Calculated properties

Crystal, Symmetry, Functional, Magnetic moment [μB/atom]
K2InH2(BH4), P21/c, r2SCAN, 0.0
W2Mn3B5, Amm2, r2SCAN, 0.8
tetragonal Be2TeSe, I-42d, r2SCAN+rVV10, 0.0
tetragonal Zr8B3, I4/mmm, r2SCAN, 0.3
hexagonal KNaNi2H6, P63/mmc, r2SCAN, 0.0
monoclinic LaZrBO5, C2/c, PBE, 0.0
BaV3S6, P-1, r2SCAN, 0.5
cubic MnCoIrSi, F-43m, r2SCAN, 1.2
rhombohedral In4Se3 (tetraindium triselenide), R-3m, r2SCAN, 0.0
orthorhombic Li4BN2(N3), Cmmm, r2SCAN+rVV10, 0.0
α-zirconium nitride iodide, Pmmn, vdW-DF3-opt2, 0.0
SrAgBi, P63mc, r2SCAN, 0.0
cubic CeCu3Os4O12, Im-3, r2SCAN+U, 0.4
Rb3Cr4O12, R3, r2SCAN+rVV10, 0.0
cubic CaMo2O4, Fd-3m, r2SCAN+U, 0.0
trigonal CaAlSiH, P3m1, r2SCAN, 0.0
monoclinic Rb2K2V2O7, C2/m, r2SCAN, 0.0
cubic Ra2MgMoO6, Fm-3m, r2SCAN, 0.0
trigonal Ge5As2S5, P3m1, PBE, 0.0
monoclinic H2IClO5, Cm, r2SCAN+D4, 0.0
trigonal Cu2PtBr6, P-31m, r2SCAN+rVV10, 0.0
orthorhombic KMoF4, Cmcm, r2SCAN+U, 0.0
tetragonal Cu2FeGeS4, P-4m2, r2SCAN, 0.0
rhombohedral Cd3TeO6 (tricadmium tellurate), R3, r2SCAN, 0.0
KVBr3, P63/m, r2SCAN, 0.0
Sc6FeSb, P21/m, PBE, 0.0
tetragonal BaBe2N2, I4/mcm, r2SCANh, 0.0
HgTa2O6, P42/mnm, r2SCAN, 0.0
monoclinic Li4ZnF6, C2, r2SCAN, 0.0
monoclinic NbVS4, Pm, r2SCAN+rVV10, 0.0
cubic NiAsP, P213, r2SCAN, 0.0
PbCN2, Pnma, r2SCAN+rVV10, 0.0